Computed values

formula & space group & functional & result \\
\hline
TaPd2 & #71 & r2SCAN meta-GGA & interband ε2 (0.5 eV) 26; interband ε2 (0.75 eV) 24; interband ε2 (1 eV) 21; interband ε2 (1.25 eV) 21; interband ε2 (1.5 eV) 20; interband ε2 (2 eV) 18 \\
CuZn8 & #139 & r2SCAN meta-GGA & width of hyperbolic range 0.00 eV; mean interband ε2 from 800 to 2500 nm 46 \\